Calculated properties

Au4Nb, (0001)-oriented film, about 12 Å thick ({111} on the underlying cubic axes), with Ag for the outermost Au by WC -> work function Φ 4.51 eV
(100) Pt2MnZr surface (space group I-4m2, tetragonal), 5.9 Å film by r²SCAN -> work function Φ 4.38 eV
(11-20) RhTi2N surface (space group R-3m, rhombohedral), 4.4 Å film by GGA-PBEsol -> work function Φ 3.82 eV
Mo4TaSe10 (space group P1, triclinic), free-standing 2D crystal, 1 layer by rVV10 -> work function Φ 5.52 eV
(001) Al2NiLu surface (space group Cmcm, orthorhombic), 10.2 Å film by r²SCAN+rVV10 -> work function Φ 4.11 eV
(110) CuNiCoTi surface (space group P4mm, tetragonal), 8.4 Å film by AM05 -> work function Φ 4.17 eV
(100) YLa2Mg surface (space group I-4m2, tetragonal), 4.9 Å film by r²SCAN -> work function Φ 2.69 eV
Ta3Nb4Rh, (110) film, about 9 Å thick by GGA-PBEsol -> work function Φ 4.62 eV
(10-10) Zn2Ni3Ti surface (space group P-3m1, trigonal), 7.1 Å film by BEEF-vdW -> work function Φ 4.21 eV
(100) Ni2PdCo surface (space group I-4m2, tetragonal), 3.6 Å film by r²SCAN -> work function Φ 4.88 eV
(11-20) TiCuGe surface (space group P63mc, hexagonal), 8.1 Å film by GGA-PBEsol -> work function Φ 4.53 eV
(001) TiHf4N4 surface (space group I4/m, tetragonal), 9.0 Å film by r²SCAN -> work function Φ 2.87 eV
Ti2MnTe6, neutral Ti vacancy in a sheet, 27-atom cell by HSE -> work function Φ 4.93 eV
(001) GaY2Te surface (space group Cmcm, orthorhombic), 6.2 Å film by HISS -> work function Φ 2.94 eV
(100) IrTaCa surface (space group P4/nmm, tetragonal), 6.7 Å film by r²SCAN -> work function Φ 3.68 eV
Zr4N, (110)-oriented film, about 11 Å thick, with Hf for the outermost Zr by GGA-PBEsol -> work function Φ 3.34 eV
(100) WTa4 surface (space group I4/m, tetragonal), 7.3 Å film by rVV10 -> work function Φ 4.25 eV
(10-10) AgW6 surface (space group R-3, rhombohedral), 3.4 Å film by HSE -> work function Φ 4.73 eV
(100) Al7Cu2Ca3 surface (space group C2/m, monoclinic), 4.5 Å film by SG4 -> work function Φ 3.63 eV
(11-20) AlPt2Y surface (space group R-3m, rhombohedral), 4.3 Å film by r²SCAN -> work function Φ 4.25 eV
Al2YbGe2, (0001)-oriented film, about 14 Å thick by LDA (remark: doubtful) -> work function Φ 4.24 eV
(100) InIr2Hf surface (space group I4/mmm, tetragonal), 6.4 Å film by GGA-PBEsol -> work function Φ 4.36 eV
(001) CoZr3Ge2 surface (space group Pnma, orthorhombic), 5.2 Å film by HSE12 -> work function Φ 3.82 eV
ZrInSeS (space group R3m), (11-20) surface, 5.4 Å film by SCAN+rVV10 (remark: doubtful) -> work function Φ 4.20 eV
(11-20) In2Pd4ZrHf surface (space group P-6m2, hexagonal), 8.9 Å film by GGA-PBEsol -> work function Φ 4.40 eV
Ag4Au, (10-11)-oriented film, about 10 Å thick ({733} on the underlying cubic axes), with In for the outermost Ag by HSE -> work function Φ 4.23 eV
Pd2InGa (space group P4/mmm), (110) surface, 10.9 Å film by HSE -> work function Φ 4.57 eV
(100) CuFeZr3 surface (space group C2/m, monoclinic), 15.7 Å film by r²SCAN+rVV10 -> work function Φ 2.93 eV
(110) TaCs2Br6 surface (space group Fm-3m, cubic), 3.8 Å film by GGA-PBEsol -> work function Φ 3.61 eV
(110) Au3V surface (space group P4/nmm, tetragonal), 8.8 Å film by GGA-PBEsol -> work function Φ 4.99 eV
NbRu5 (space group Cmmm), (100) surface, 7.6 Å film by optB88-vdW -> work function Φ 4.41 eV
(100) V5Ti surface (space group Cmmm, orthorhombic), 8.6 Å film by GGA-PBEsol -> work function Φ 4.81 eV